Calculated properties

PBEsol gives a Pd_i[0] center in Y3Pd2 (R-3, #148) (supercell of 30 atoms, under yttrium-rich conditions) a ΔEf of 0.7 eV.